Computed values

Crystal	Case	Theory	Remark	Result
an isolated pair of neutral Si and P atoms	lowest electronic state found, relative to the separate atoms	scalar-relativistic r2SCAN	not checked against measurements	potential energy of interaction with the atoms 0.125 Å apart 10663.8 eV; potential energy of interaction with the atoms 0.15 Å apart 7827.9 eV; potential energy of interaction with the atoms 0.2 Å apart 4563.3 eV; potential energy of interaction with the atoms 0.25 Å apart 2867.3 eV; potential energy of interaction with the atoms 0.3 Å apart 1924.2 eV; potential energy of interaction with the atoms 0.35 Å apart 1370.2 eV
isolated neutral Ca–Ge diatomic system	ΔE = E_pair − ΣE_atom, lowest electronic state identified	scalar-relativistic PBE0	not checked against measurements	potential energy of interaction with the atoms 0.2 Å apart 11706.7 eV; potential energy of interaction with the atoms 0.25 Å apart 7134.0 eV; potential energy of interaction with the atoms 0.3 Å apart 4615.2 eV; potential energy of interaction with the atoms 0.35 Å apart 3156.7 eV; potential energy of interaction with the atoms 0.4 Å apart 2262.0 eV; potential energy of interaction with the atoms 0.45 Å apart 1647.4 eV
an isolated pair of neutral O and Ag atoms	lowest electronic state found, relative to the separate atoms	scalar-relativistic ωB97M-V	not checked against measurements	potential energy of interaction with the atoms 1.8 Å apart -1.743 eV
isolated neutral Ga–Bi diatomic system	ΔE = E_pair − ΣE_atom, lowest electronic state identified	scalar-relativistic Hartree-Fock	not checked against measurements; lacks spin-orbit coupling, which matters here	potential energy of interaction with the atoms 1.1 Å apart 137.7 eV; potential energy of interaction with the atoms 1.2 Å apart 87.97 eV; potential energy of interaction with the atoms 1.3 Å apart 57.17 eV; potential energy of interaction with the atoms 1.4 Å apart 37.70 eV; potential energy of interaction with the atoms 1.5 Å apart 25.14 eV; potential energy of interaction with the atoms 1.6 Å apart 16.90 eV
an isolated pair of neutral Co and Zn atoms	lowest electronic state found, relative to the separate atoms	scalar-relativistic LDA	not checked against measurements	potential energy of interaction with the atoms 1.2 Å apart 31.87 eV; potential energy of interaction with the atoms 1.3 Å apart 19.52 eV; potential energy of interaction with the atoms 1.4 Å apart 11.90 eV; potential energy of interaction with the atoms 1.5 Å apart 7.157 eV; potential energy of interaction with the atoms 1.6 Å apart 4.215 eV; potential energy of interaction with the atoms 1.8 Å apart 0.711 eV
isolated neutral Cd–Sn diatomic system	ΔE = E_pair − ΣE_atom, lowest electronic state identified	scalar-relativistic r2SCAN	not checked against measurements	potential energy of interaction with the atoms 2.4 Å apart -0.342 eV; potential energy of interaction with the atoms 2.6 Å apart -0.713 eV
isolated neutral Al–Ge diatomic system	ΔE = E_pair − ΣE_atom, lowest electronic state identified	scalar-relativistic Hartree-Fock	not checked against measurements	potential energy of interaction with the atoms 1.1 Å apart 45.84 eV; potential energy of interaction with the atoms 1.2 Å apart 31.93 eV; potential energy of interaction with the atoms 1.3 Å apart 22.37 eV; potential energy of interaction with the atoms 1.4 Å apart 15.53 eV; potential energy of interaction with the atoms 1.5 Å apart 10.58 eV; potential energy of interaction with the atoms 1.6 Å apart 7.003 eV
isolated neutral Mn–Sb diatomic system	ΔE = E_pair − ΣE_atom, lowest electronic state identified	scalar-relativistic CCSD(T)	not checked against measurements	potential energy of interaction with the atoms 1.4 Å apart 31.53 eV; potential energy of interaction with the atoms 1.5 Å apart 20.90 eV; potential energy of interaction with the atoms 1.6 Å apart 13.90 eV; potential energy of interaction with the atoms 1.8 Å apart 5.627 eV; potential energy of interaction with the atoms 2 Å apart 1.845 eV; potential energy of interaction with the atoms 2.2 Å apart 0.250 eV
an isolated pair of neutral Zn and Pt atoms	lowest electronic state found, relative to the separate atoms	scalar-relativistic r2SCAN	not checked against measurements; lacks spin-orbit coupling, which matters here	potential energy of interaction with the atoms 1.6 Å apart 8.710 eV; potential energy of interaction with the atoms 1.8 Å apart 1.628 eV; potential energy of interaction with the atoms 2 Å apart -0.931 eV; potential energy of interaction with the atoms 2.2 Å apart -1.599 eV
isolated neutral Sr–Hg diatomic system	ΔE = E_pair − ΣE_atom, lowest electronic state identified	scalar-relativistic r2SCAN	not checked against measurements	potential energy of interaction with the atoms 0.8 Å apart 684.8 eV; potential energy of interaction with the atoms 0.9 Å apart 420.7 eV; potential energy of interaction with the atoms 1 Å apart 263.9 eV; potential energy of interaction with the atoms 1.1 Å apart 169.8 eV; potential energy of interaction with the atoms 1.2 Å apart 111.7 eV; potential energy of interaction with the atoms 1.3 Å apart 74.88 eV
isolated neutral K–Ba diatomic system	ΔE = E_pair − ΣE_atom, lowest electronic state identified	scalar-relativistic CCSD(T)	not checked against measurements	potential energy of interaction with the atoms 0.9 Å apart 280.5 eV; potential energy of interaction with the atoms 1 Å apart 196.1 eV; potential energy of interaction with the atoms 1.1 Å apart 136.6 eV; potential energy of interaction with the atoms 1.2 Å apart 96.02 eV; potential energy of interaction with the atoms 1.3 Å apart 69.24 eV; potential energy of interaction with the atoms 1.4 Å apart 50.40 eV
an isolated pair of neutral Sc and Zn atoms	lowest electronic state found, relative to the separate atoms	scalar-relativistic r2SCAN	not checked against measurements	potential energy of interaction with the atoms 0.5 Å apart 1132.7 eV; potential energy of interaction with the atoms 0.6 Å apart 595.3 eV; potential energy of interaction with the atoms 0.7 Å apart 339.4 eV; potential energy of interaction with the atoms 0.8 Å apart 207.7 eV; potential energy of interaction with the atoms 0.9 Å apart 132.4 eV; potential energy of interaction with the atoms 1 Å apart 85.68 eV